| compound | method | remark | result |
|---|---|---|---|
| amorphous Zr60Co15Mo13Al12 | r2SCAN | a learned potential made the glass | density 6.807 g/cm³; mean coordination 12.323; mean bond length 3.023 Å; formation energy -0.062 eV/atom |
| a-Nb0.5La0.27Al0.23O2 | r2SCAN+rVV10 | a learned potential made the glass | density 4.90 g/cm³ |
| amorphous Si55Zr25Ti20 oxide | r2SCAN+rVV10 | a learned potential made the glass | density 3.29 g/cm³ |
| amorphous Sn73W19In8 oxide | r2SCAN+rVV10 | a learned potential made the glass | density 6.374 g/cm³; Young's modulus 90.600 GPa; mean coordination of the cations 5.622; mean bond length 2.029 Å; formation energy -1.821 eV/atom |